{"compound": "non-crystalline Ge37As20Se43", "method": "r2SCAN meta-GGA", "remark": "a learned potential made the glass", "static dielectric constant ε0": 15.8}
{"compound": "amorphous Ge24Ga15Se52.5S8.5", "method": "a learned potential", "density ρ [g/cm³]": 4.347, "total atom concentration [atoms/nm³]": 36.33, "MCN": 2.907}
{"compound": "amorphous Si55Y36Ca9 oxide", "method": "r2SCAN+rVV10", "remark": "a learned potential made the glass", "density ρ [g/cm³]": 3.550, "Young modulus [GPa]": 79.1, "average cation coordination number": 5.19, "average bond length [Å]": 2.038, "energy of formation from the elements [eV per atom]": -3.35}
{"compound": "non-crystalline B49Si35H16 (mass density 2.037 g cm⁻³)", "method": "r2SCAN with HSE06's shift", "remark": "a learned potential made the glass; this method failed a lab check: refractive index", "real part of the refractive index at 633 nm": 3.320}
{"compound": "non-crystalline Ge20Se80", "method": "a learned potential", "density ρ [g/cm³]": 3.975, "total atom concentration [atoms/nm³]": 30.81, "MCN": 2.403}
{"compound": "non-crystalline Ge40As29Te31", "method": "r2SCAN+rVV10", "remark": "a learned potential made the glass", "density ρ [g/cm³]": 5.328, "Young modulus [GPa]": 34.9, "average coordination number Z": 3.10, "average bond length [Å]": 2.572, "energy of formation from the elements [eV per atom]": 0.0863}
{"compound": "amorphous Zn44Ga38In18 oxide", "method": "r2SCAN with HSE06's shift", "remark": "a learned potential made the glass", "real part of the refractive index at 633 nm": 2.000}
{"compound": "non-crystalline 42.9Al2O3–57.1TiO2 (mol%)", "method": "r2SCAN meta-GGA", "remark": "a learned potential made the glass", "static dielectric constant ε0": 15.6}
{"compound": "non-crystalline B0.49Si0.28Zr0.23O1.577N0.119", "method": "r2SCAN with HSE06's shift", "remark": "a learned potential made the glass", "computed Tauc gap [eV]": 5.17, "real part of the refractive index at 633 nm": 1.682}
{"compound": "non-crystalline 63ZrO2–31SiO2–6HfO2 (mol%)", "method": "r2SCAN meta-GGA", "remark": "a learned potential made the glass", "static dielectric constant ε0": 14.4}
{"compound": "non-crystalline As39Si17Sb11Se33", "method": "r2SCAN+rVV10", "remark": "a learned potential made the glass", "density ρ [g/cm³]": 4.243, "Young modulus [GPa]": 18.5, "average coordination number Z": 2.84, "average bond length [Å]": 2.450, "energy of formation from the elements [eV per atom]": -0.107}
{"compound": "amorphous Hf48Y26Al20Zr6 oxide", "method": "r2SCAN with HSE06's shift", "remark": "a learned potential made the glass", "computed Tauc gap [eV]": 5.52, "real part of the refractive index at 633 nm": 2.005}
{"compound": "non-crystalline Al0.72Zr0.22Hf0.06O0.872N0.512", "method": "r2SCAN meta-GGA", "remark": "a learned potential made the glass", "static dielectric constant ε0": 13.5}
{"compound": "amorphous Si54H46 at 1.848 g/cm³", "method": "r2SCAN meta-GGA", "remark": "a learned potential made the glass", "static dielectric constant ε0": 8.55}
{"compound": "amorphous Zr37La31Al25Si7 oxide", "method": "r2SCAN+rVV10", "remark": "a learned potential made the glass", "density ρ [g/cm³]": 5.126, "Young modulus [GPa]": 107, "average cation coordination number": 5.99, "average bond length [Å]": 2.191, "energy of formation from the elements [eV per atom]": -3.56}
{"compound": "non-crystalline 74ZnO–26SnO2 (mol%)", "method": "r2SCAN meta-GGA", "remark": "a learned potential made the glass", "static dielectric constant ε0": 13.9}
{"compound": "amorphous B63Mg23Si9P5 oxide", "method": "r2SCAN meta-GGA", "remark": "a learned potential made the glass", "static dielectric constant ε0": 4.94}
{"compound": "amorphous Si52Na31Al17 oxide", "method": "r2SCAN meta-GGA", "remark": "a learned potential made the glass", "static dielectric constant ε0": 5.82}
{"compound": "non-crystalline Si50N25H17O8 (mass density 2.467 g cm⁻³)", "method": "r2SCAN meta-GGA", "remark": "a learned potential made the glass", "static dielectric constant ε0": 9.45}
{"compound": "amorphous Ge22Sb16Te62", "method": "r2SCAN+rVV10", "remark": "a learned potential made the glass", "density ρ [g/cm³]": 5.655, "Young modulus [GPa]": 22.4, "average coordination number Z": 2.74, "average bond length [Å]": 2.798, "energy of formation from the elements [eV per atom]": 0.0351}
{"compound": "non-crystalline 75SiO2–14.4B2O3–10.6Na2O (mol%)", "method": "r2SCAN meta-GGA", "remark": "a learned potential made the glass", "static dielectric constant ε0": 4.78}
{"compound": "non-crystalline 72.2SiO2–24.7ZnO–3.1Al2O3 (mol%)", "method": "r2SCAN meta-GGA", "remark": "a learned potential made the glass", "static dielectric constant ε0": 5.33}
{"compound": "non-crystalline 87.2HfO2–6.4Al2O3–6.4BaO (mol%)", "method": "r2SCAN meta-GGA", "remark": "a learned potential made the glass", "static dielectric constant ε0": 17.8}
{"compound": "non-crystalline Si74H26 (mass density 2.096 g cm⁻³)", "method": "r2SCAN with HSE06's shift", "remark": "a learned potential made the glass; this method failed a lab check: refractive index", "real part of the refractive index at 633 nm": 3.601}